Within RPBE on r2SCAN+rVV10 geometries, a shorted capacitor of polar (Pca21) Hf0.5Zr0.5O2 (111) between Ru(0001) electrodes (6 cation planes thick, ordered alloy, hcp Ru strained to fit the film, abrupt single-domain model, polarization counted from cubic fluorite, with 1/2 O removed and 1/2 N added for each outermost cation at its top interface) (remark: not checked against measurements; such voltages were far off in lab checks, mostly with the wrong sign) is found to have a built-in voltage Vbi (top minus bottom electron barrier, D = 0) of -0.22 V.

Within RPBE on r2SCAN+rVV10 geometries, a shorted capacitor of polar (Pca21) Hf0.5Zr0.5O2 (001) between W(110) electrodes (8 cation planes thick, ordered alloy, bcc W strained to fit the film, abrupt single-domain model, polarization counted from cubic fluorite, with Ti in place of all the outermost cations at its top interface) (remark: not checked against measurements; such voltages were far off in lab checks, mostly with the wrong sign) is found to have a built-in voltage Vbi (top minus bottom electron barrier, D = 0) of 0.06 V.

Within PBEsol on r2SCAN+rVV10 geometries, the short-circuited Mo(110)/Pca2_1-Hf0.5Zr0.5O2(001)/Mo(110) heterostructure (film thickness 8 cation layers, ordered cations, bcc Mo constrained to the film's in-plane lattice, abrupt junctions, one domain, P vs. cubic fluorite, H inserted at the top interface at 1/2 per cation of the last plane) (remark: not checked against measurements; such voltages were far off in lab checks, mostly with the wrong sign) is found to have a built-in voltage Vbi (top minus bottom electron barrier, D = 0) of 0.14 V.